DFT results

w-aluminum nitride was studied in r²SCAN+rVV10, where its net magnetization equals 0.00 μB per atom.
Within r²SCAN+rVV10 with independent particles and HSE06's gap, at long wavelengths, NbI₂Cl₃ (space group P2₁) (gap: HSE06, wavelength: 589, thickness: 500) is found to have an independent-particle refractive index in the long-wavelength limit of 2.25 and an independent-particle birefringence Δn in the long-wavelength limit of 0.198.
LaPt₂B (space group P6₂22) was studied in r2SCAN meta-GGA, where its net magnetization equals 0.00 μB per atom.
Within r2SCAN meta-GGA, YC₃ (space group Cmcm) is found to have a net magnetization of 0.00 μB per atom.
Within r²SCAN+rVV10, PdZrSe₂S₂ (space group P-3m1) is found to have a calculated direct band gap of 0.85 eV.
Within r2SCAN meta-GGA, RbIn₄ (space group I4/mmm) is found to have an electrical resistivity at 300 K of 22.9 μΩ cm.
BaPbCl₄ (space group P2₁/m) was studied in r²SCAN+rVV10, where its cell volume per atom equals 27.3 Å^3/atom.
Within r²SCAN+rVV10, CsCl-type lanthanum arsenide is found to have a net magnetization of 0.00 μB per atom.